Simulation summary

BEEF-vdW gives a neutral Cu vacancy (10-fold site) in CaCuO2 (Cmmm) (32-atom cell) a N(E) within ~0.4 eV of EF of 0.296 states/eV per atom.
r2SCAN meta-GGA predicts that a neutral Se vacancy (site 2 of 3) in Hg1 S3 Se3 Zn5 (Pmm2) (vs. pure elements, 24 atoms/cell) has an E_f of 3.48 eV.
HSE06 hybrid DFT gives a neutral Fe-on-Cu antisite in Sr3Cu2Fe2As4 (P-3m1) (33-atom cell) a highest spin moment of any atom of 3.533 μB.
PBEsol+SOC predicts that a neutral Sc vacancy (site 4 of 4) in In1 N6 Sc4 Y1 (Pm) (24-atom supercell) (remark: doubtful: the moment doesn't fit the electron count, so bands are partly filled on this k-mesh) has a net magnetic moment of the simulation cell (spin only) of 0.754 μB, a highest spin moment of any atom of 0.235 μB and a largest orbital moment magnitude on any atom of 0.001 μB.